Calculated properties

Within GGA-PBE, a two-dimensional crystal of Br1 N1 Zn2 (+1% biaxial strain in its plane) (remark: without LO-TO splitting) is found to have a top zone-centre optical mode of 586 cm-1.
Cd1 Cs1 O6 P3 (R3, no. 146) was studied in mBJ, where its hole effective mass mh* harmonically averaged over directions equals 1.415 m0.
Within HSE, ordered Mg0.6Cd0.4O (Immm, no. 71) (on the lattice of Mg3Zn2O5) is found to have a calculated band gap of 3.28 eV.
MgCdSn2O6 (magnesium cadmium tin oxide) (R3, no. 146) (at 4 GPa) was studied in GGA-PBE, where its me* equals 0.23 m0.